Q: What does HSE06+D3(BJ) give for Hf3 S4 Se4 Ta1 (Cm, No. 8)?
A: The density of states within about 0.4 eV of the Fermi level is 0.210 states/eV per atom.

Q: What does HSE06 hybrid DFT give for Co2 Hf3 Sc2 (P-1, No. 2)?
A: The density of states within about 0.4 eV of the Fermi level is 0.800 states/eV per atom.

Q: What does r2SCAN-L give for a Cd-on-Cu substitution in Cu2 Ge1 Te3 (Imm2, No. 44) (10% Cd-doped)?
A: The density of states within about 0.4 eV of the Fermi level is 0.228 states/eV per atom.

Task: estimate the SCAN+rVV10 result for an Y-on-Nb substitution (site 1 of 2) in C5 Hf1 Nb2 Si2 (Cm, No. 8) (sublattice concentration 1/6).
Answer: density of states within about 0.4 eV of the Fermi level 0.311 states/eV per atom

Q: What does r2SCAN meta-GGA give for Fe1 Ni1 Pt2 (P4/mmm, No. 123)?
A: The density of states within about 0.4 eV of the Fermi level is 0.642 states/eV per atom, the spin polarisation near the Fermi level is -56.61 % and the largest spin moment on one atom is 3.501 μB.

Task: estimate the HSE06 hybrid DFT result for Co3 Ru3 Ti1 W1 (P4mm, No. 99).
Answer: density of states within about 0.4 eV of the Fermi level 0.671 states/eV per atom

Task: estimate the rMS-RPBEl result for Cu1 S3 Sn1 (P2_1/m, No. 11).
Answer: density of states within about 0.4 eV of the Fermi level 0.306 states/eV per atom

Task: estimate the r2SCAN+rVV10 result for a neutral In-on-Sn antisite defect in In2 Pd1 Sn4 Sr2 (I4/mmm, No. 139) (supercell of 36 atoms).
Answer: density of states within about 0.4 eV of the Fermi level 0.451 states/eV per atom

Q: What does HSE06 hybrid DFT give for a neutral missing Se atom in La1 S1 Se1 Y1 (R3m, No. 160) (supercell of 28 atoms)?
A: The density of states within about 0.4 eV of the Fermi level is 0.393 states/eV per atom.

Q: What does HSE12s give for a Hg-on-In substitution (9-fold site) in In5 Pt1 Y3 (P31m, No. 157) (sublattice concentration 1/15)?
A: The density of states within about 0.4 eV of the Fermi level is 0.260 states/eV per atom.

Q: What does GGA-PBEsol give for Al substituting for V in A15 V3Au (Pm-3n) (1 in 24)?
A: The density of states within about 0.4 eV of the Fermi level is 1.294 states/eV per atom.

Task: estimate the HSE06 hybrid DFT result for a neutral missing Si atom (next to 1 Ge, 4 Si, 1 Ta and 4 W) in Ge1 Si3 Ta1 W1 (P4mm, No. 99) (supercell of 24 atoms).
Answer: density of states within about 0.4 eV of the Fermi level 0.280 states/eV per atom